DFT results

TiSi (Pnma), Si migration by the vacancy mechanism, self-diffusion, axes b < c < a by PBEsol on r2SCAN geometries (remark: not checked against measurements; activation energies built on it missed their lab check) => migration barrier (in all three dimensions) 2.80 eV
cyclo[CCHCHCHCH]* -> cyclo[CCCHCHCH]* + H* on Al-terminated Ni₂Al₃(10-11) by harmonic transition-state theory on rev-vdW-DF2 (remark: this method missed its lab check on barriers; the barrier may be far too high, as the path may not begin at the reactant's lowest pose) => log10 of the forward rate constant in s⁻¹ (200 °C) 0.0, log10 of the forward rate constant in s⁻¹ (300 °C) 2.3, log10 of the forward rate constant in s⁻¹ (400 °C) 3.9, log10 of the backward rate constant in s⁻¹ (300 °C, per site at unit coverages) -1.8